Computed values

1. MoNiGa (P-62m): DFT (PBEsol) (remark: without LO-TO splitting) highest zone-center phonon 254 cm⁻¹